First-principles data

formula	system	functional	remark	log10 of the uptake rate on bare Si over that on HfO2 (400 °C)	log10 of the uptake rate on bare Si over that on HfO2 (500 °C)	log10 of the uptake rate on bare Si over that on HfO2 (600 °C)
bare buckled-dimer Si(100)-p(2×2) vs a-HfO2 (6.7 OH/nm²)	initial uptake of SiH4 with no inhibitor, precursor partial pressure 10 Pa	transition-state theory on HSE06-D3(BJ)//r²SCAN+rVV10 (no better than guessing on published processes)	r2SCAN+rVV10 missed its lab check on sticking probabilities; first steps on ideal surfaces, not a film's selectivity; one patch of a glass that a learned potential made; this approach missed its lab check on selectivity	5.0	4.3	3.0